{"compound": "germanium monoselenide", "system": "2D form", "method": "r²SCAN", "calculated Eg^dir [eV]": 2.825}
{"compound": "WSeTe", "system": "sheet, two layers, parallel, Te over a hollow", "method": "LDA", "calculated Eg^dir [eV]": 1.025}
{"compound": "cadmium(II) iodide", "system": "2D form, bilayer, parallel stacking, I over Cd", "method": "GLLB-SC", "calculated Eg^dir [eV]": 3.685}
{"compound": "germanium carbide", "system": "2D form, two monolayers in the same orientation, carbon above carbon", "method": "LDA (VWN)", "calculated Eg^dir [eV]": 1.337}
{"compound": "Al2TeSe", "system": "2D form, bilayer, parallel stacking, Se over Al", "method": "HSE06@PBE", "calculated Eg^dir [eV]": 2.501}
{"compound": "gallium(II) selenide", "system": "2D form, double layer, interlayer rotation 180°, Se at the Ga top site", "method": "HSE06@PBE", "calculated Eg^dir [eV]": 2.286}
{"compound": "SbBiSeTe2", "system": "2D form, two monolayers in the same orientation, tellurium above tellurium", "method": "PBE+D3", "calculated Eg^dir [eV]": 0.772}
{"compound": "indium monoselenide", "system": "2D form, bilayer, 180° twist, Se on top of Se", "method": "HSE06@PBE", "calculated Eg^dir [eV]": 1.880}
{"compound": "ZrS2", "system": "sheet", "method": "HSE06", "calculated Eg^dir [eV]": 2.581}
{"compound": "tin(IV) sulfide", "system": "2D form, bilayer, 180° twist, S on top of S", "method": "PBE+D3(BJ)", "calculated Eg^dir [eV]": 1.716}
{"compound": "BiInSeTe2", "system": "2D form, double layer, interlayer rotation 180°, Te at the Se top site", "method": "PBE+D3(BJ)", "calculated Eg^dir [eV]": 0.567}
{"compound": "Bi2SeTe2", "system": "sheet", "method": "LDA", "calculated Eg^dir [eV]": 1.239}
{"compound": "MoTe2", "system": "sheet", "method": "HSE06@PBE", "remark": "doubtful: the step to a band edge, which was taken from another method's bands, may not hold here", "calculated Eg^dir [eV]": 1.739}
{"compound": "Sc2SeTe2", "system": "2D form, bilayer, parallel stacking, Te over Sc", "method": "HSE03", "calculated Eg^dir [eV]": 1.756}
{"compound": "indium monotelluride", "system": "2D form, two monolayers in the same orientation, tellurium above tellurium", "method": "HSE03", "calculated Eg^dir [eV]": 1.740}
{"compound": "PtSSe", "system": "sheet, two layers, parallel, S over S", "method": "HSE06", "calculated Eg^dir [eV]": 1.565}
{"compound": "PtSe2", "system": "sheet, two layers, parallel, Se over Pt", "method": "LDA (VWN)", "calculated Eg^dir [eV]": 1.042}
{"compound": "InGaSe2", "system": "2D form, bilayer, parallel stacking, Se over In", "method": "PBE0@PBE", "calculated Eg^dir [eV]": 2.362}
{"compound": "magnesium dichloride", "system": "2D form, bilayer, 180° twist, Cl on top of Cl", "method": "PBE+D3(BJ)", "calculated Eg^dir [eV]": 5.936}
{"compound": "PbI2", "system": "sheet", "method": "HSEsol", "calculated Eg^dir [eV]": 3.566}
{"compound": "WSTe", "system": "2D form", "method": "HSE06", "calculated Eg^dir [eV]": 2.099}
{"compound": "BiSbTe3", "system": "2D form", "method": "r2SCAN+D4", "calculated Eg^dir [eV]": 1.193}
{"compound": "PtSeTe", "system": "sheet, two layers, turned 180°, Te over Te", "method": "GGA-PBE", "remark": "doubtful: the gap is so narrow that the bands may be crossed or inverted", "calculated Eg^dir [eV]": 0.864}
{"compound": "WS2", "system": "sheet, two layers, parallel, S over S", "method": "LDA", "calculated Eg^dir [eV]": 1.986}
{"compound": "SnZnSe2", "system": "2D form", "method": "HSE03", "calculated Eg^dir [eV]": 1.888}
{"compound": "SnSSe", "system": "2D form, bilayer, parallel stacking, S over Se", "method": "HSE03", "calculated Eg^dir [eV]": 1.606}
{"compound": "Cd2PCl", "system": "sheet, two layers, turned 180°, Cd over Cd", "method": "HSE06", "calculated Eg^dir [eV]": 0.270}
{"compound": "indium monosulfide", "system": "2D form, 180°-twisted bilayer with S in the hollow position", "method": "r²SCAN", "calculated Eg^dir [eV]": 1.829}
{"compound": "PbBi2Te4", "system": "2D form, bilayer, parallel stacking, Te over Bi", "method": "r2SCAN+rVV10", "calculated Eg^dir [eV]": 0.994}
{"compound": "HfSSe", "system": "sheet, two layers, parallel, S over Hf", "method": "PBE+D3(BJ)", "calculated Eg^dir [eV]": 1.535}
{"compound": "SnBiSbTe4", "system": "2D form", "method": "HSEsol", "calculated Eg^dir [eV]": 1.068}
{"compound": "MoSeTe", "system": "2D form", "method": "HSE06", "calculated Eg^dir [eV]": 1.929}